DFT results

L12 Au3Ag in Pm-3m, +0.5% biaxial strain in the (001) plane
functional: SevenNet-l3i5 (machine-learned potential)
strain energy: 0.180 meV per atom
mean in-plane stress (negative in compression): 0.313 GPa

MgScS2I in I-4m2, +1.5% biaxial strain in the (001) plane, other dimensions held
functional: GGA-PBEsol
strain energy: 3.511 meV per atom
mean in-plane stress (negative in compression): 1.467 GPa